First-principles data

Compound; System; Method; Remark; Result
vacant O site with NH introduced, near the interface of amorphous Al2O3 on amorphous InGaZnO4; 5.1 Å into the a-Al2O3 from interface 1; r²SCAN; "one site in one model; one charge is only metastable; the glass itself may hold the carrier; the same calculation in HSE06 missed its lab check"; +2/0 CTL referenced to the VBM of amorphous InGaZnO4 0.15 eV
oxygen-vacancy–fluorine complex near the amorphous SiO2/amorphous InGaZnO4 interface (model no. 2); 5.7 Å into the a-SiO2 from interface 1; TASK; "one site in one model; one charge is only metastable; the same calculation in HSE06 missed its lab check"; +1/0 CTL referenced to the VBM of amorphous InGaZnO4 2.74 eV